substrate-free HfO$_2$ film 6 cation layers thick, cut parallel to the (010) plane of the monoclinic P21/c crystal, with 4 adsorbed H$_2$O per face in a 26 Å² surface unit cell; r2SCAN+rVV10 (remark: not checked against measurements); relative change in interlayer spacing from the bulk value for cation layers 1 and 2 (layer 1 at the surface, mean of the two faces): 0.3 %; relative change in interlayer spacing from the bulk value for cation layers 2 and 3 (layer 1 at the surface, mean of the two faces): 0.1 %; relative change in interlayer spacing from the bulk value for cation layers 3 and 4 (layer 1 at the surface, mean of the two faces): 0.0 %
substrate-free ZrO$_2$ film 5 cation layers thick, cut parallel to the (-111) plane of the monoclinic P21/c crystal, 2 N substituted for 3 O, 1× per 44 Å² surface cell on each side; r2SCAN+rVV10 (remark: not checked against measurements); relative change in interlayer spacing from the bulk value for cation layers 1 and 2 (layer 1 at the surface, mean of the two faces): -2.1 %; relative change in interlayer spacing from the bulk value for cation layers 2 and 3 (layer 1 at the surface, mean of the two faces): 0.6 %